Computed values

Within DSH, C12H12F12 (P-1) is found to have a theoretical smallest direct gap of 11.18 eV.